Simulation summary

compound, space group, case, theory, remark, result
SnTiSiGeO7, "P1, no. 1", in the unit cell of SnHfSiGeO7, DFT-PBEsol, without LO-TO splitting, ω_max(Γ) 861 cm⁻¹
Ti4C3, "C2/m, no. 12", in the unit cell of V4C3, DFT-PBEsol, -, calculated band-gap energy 0.0 eV
HfZrPtSe6, "P3m1, no. 156", -1% equibiaxial strain in (0001), sX-LDA, doubtful: the gap is so narrow that the bands may be crossed or inverted, calculated lowest direct bandgap 1.135 eV
Ge4SSe2Te, "R3m, no. 160", -, PET-MAD-S 1.6 (machine-learned potential), without LO-TO splitting, ω_max(Γ) 253 cm⁻¹